First-principles data

Q: What does HSE06-D3(BJ)//r2SCAN+rVV10 give for the reaction O-H* + GaMe3 → O-GaMe2* + CH4 (GaMe3 = trimethylgallium) at a full inhibitor layer of aniline (bound by aniline + OH* → C6H6N* + H2O; 4.2 per nm²), less one molecule per cell, on amorphous HfO2 with 6.7 OH per nm² (1.19 nm² cell) (remark: not checked against measurements; one patch of a glass that a learned potential made)?
A: The transition-state energy (relative to the separated reactants) is -0.19 eV, the activation barrier (from the adsorbed state) is 0.57 eV, the shift of the transition-state energy by the inhibitor (inhibited less uninhibited surface, each at its best site) is 0.41 eV, the reaction energy (from the separated reactants to the adsorbed products) is -2.06 eV and the reaction energy (from the separated reactants to the separated products) is -1.89 eV.